First-principles data

- tetragonal ordered ZnSe0.5S0.5 (P-4m2): vdW-DF3-opt2 energy of mixing ΔE_mix (reference states: ZnS and ZnSe, both in space group F-43m) 10.07 meV/atom